K2LaTlI6 (potassium lanthanum thallium iodide) (space group R3, No. 146) | MVS | calculated energy band gap: 3.2 eV
Ga2Al3O8 (gallium aluminum oxide) (space group C2/m, No. 12), -1% biaxial strain in the (010) plane | HSE06 | calculated energy band gap: 0.0 eV
HfZr4WN6 (hafnium zirconium tungsten nitride) (space group P3m1, No. 156) | LDA | calculated energy band gap: 0.0 eV
Ag2S3 (space group Fdd2) | mBJ | calculated energy band gap: 2.0 eV
SrHfO3 (strontium hafnium oxide) (space group Cmcm, No. 63), +3% biaxial strain in the (001) plane, other dimensions held | r2SCAN | calculated energy band gap: 3.6 eV; vs observed: unstrained SrHfO3 (cubic perovskite, Pm-3m): band gap = 6.1 eV
BeCdSe2 (beryllium cadmium selenide) (space group Pmc2_1, No. 26) | PBEsol | calculated energy band gap: 1.5 eV
Y2CoRu3P4 (yttrium cobalt ruthenium phosphide) (space group C222, No. 21), +1% biaxial strain in the (001) plane | r2SCAN | calculated energy band gap: 0.0 eV
Ba3CaTa2O9 (space group P-3m1) | HSE06 | calculated energy band gap: 4.8 eV